Compound  Case  Functional  Remark  Work function [eV]
NiSi2 (113) surface  fluorite structure, unreconstructed, terrace ending in a whole Si-Ni-Si layer, vicinal to (111), lowest-energy edge termination in PBEsol at midway chemical potentials, whose least coordinated atom is Si with 5 neighbours, stoichiometric  LDA on rescaled PBEsol geometries  not checked against measurements  5.1